First-principles data

When Cs2AsCl5 (I4mm) is calculated with PBEsol, the elastic constant C33 is 17.76 GPa, the elastic constant C44 is 7.02 GPa, the Poisson's ratio (Hill average) is 0.268, the longitudinal speed of sound in a polycrystal is 2.394 km/s, the transverse speed of sound in a polycrystal is 1.347 km/s and the elastic Debye temperature is 138.2 K.